Calculated properties

CdPbSTe (space group R3m); r2SCAN; hole effective mass (harmonic mean over directions) 0.521 mₑ